Simulation summary

At the GGA-PBEsol level, Nb at the Mo position in ordered W$_{0.5}$Mo$_{0.5}$N [Pmm2] (sublattice concentration 1/8) shows a D(E) averaged from about 0.4 eV below to about 0.4 eV above E$_{F}$ of 0.510 states/eV per atom.
According to optB86b-vdW, HfC [I4/mmm] (under +1% of biaxial strain in the (001) plane) has a D(E) averaged from about 0.4 eV below to about 0.4 eV above E$_{F}$ of 0.140 states/eV per atom.
At the revTPSS level, Sb at the Nb position in Nb$_{2}$CN [P-6m2] (5.56% Sb doping) shows a D(E) averaged from about 0.4 eV below to about 0.4 eV above E$_{F}$ of 0.474 states/eV per atom.
According to GGA-PBE, P at the N position in Ti$_{3}$CN$_{2}$ [P-3m1] (25% P doping) has a D(E) averaged from about 0.4 eV below to about 0.4 eV above E$_{F}$ of 0.415 states/eV per atom.
According to r²SCAN, ZrTi3N4 [Cmmm] has a D(E) averaged from about 0.4 eV below to about 0.4 eV above E$_{F}$ of 0.412 states/eV per atom.
According to GGA-PBE, a neutral Si vacancy (site 3 of 3) in ordered Ni$_{2}$Ge$_{0.25}$Si$_{0.75}$ [Pm] (24-atom host supercell) (remark: doubtful: the average over energy may be far from the value at the Fermi level itself, and can even change the other way) has a D(E) averaged from about 0.4 eV below to about 0.4 eV above E$_{F}$ of 0.503 states/eV per atom.
According to rev-vdW-DF2, Br at the Te position in a sheet of HfSiTe (+0.5% in-plane biaxial strain, 1 in 8 substituted) (remark: doubtful) has a D(E) averaged from about 0.4 eV below to about 0.4 eV above E$_{F}$ of 0.275 states/eV per atom.
According to GGA-PBEsol, a neutral N vacancy (next to 5 Cr and 1 Zr) in ZrCr2N3 [Fmmm] (24-atom cell) has a D(E) averaged from about 0.4 eV below to about 0.4 eV above E$_{F}$ of 0.419 states/eV per atom, a spin polarization near the Fermi level of -6.24 %, a total magnetic moment per cell of 0.705 Bohr magnetons and a largest atomic spin magnetic moment of 2.196 Bohr magnetons.
According to GGA-PBEsol, a neutral Nb-on-C antisite (next to 1 Nb and 5 Ta) in Ta5NbC3 [P1] (36-atom cell) has a D(E) averaged from about 0.4 eV below to about 0.4 eV above E$_{F}$ of 0.438 states/eV per atom.
According to GGA-PBEsol, N at the O position (next to 2 Ru and 1 W) in WRuO$_{4}$ [Cmmm] (doped at 1 in 16, biaxially strained by -2% in the (010) plane (tetragonal {110})) has a D(E) averaged from about 0.4 eV below to about 0.4 eV above E$_{F}$ of 0.454 states/eV per atom.
At the GGA-PBEsol level, PdAs2 [Pa-3] shows a D(E) averaged from about 0.4 eV below to about 0.4 eV above E$_{F}$ of 0.283 states/eV per atom.
According to r²SCAN, Hf at the Ti position (site 3 of 3) in Ti$_{6}$C$_{5}$N [P-3m1] (16.7% Hf doping) has a D(E) averaged from about 0.4 eV below to about 0.4 eV above E$_{F}$ of 0.188 states/eV per atom.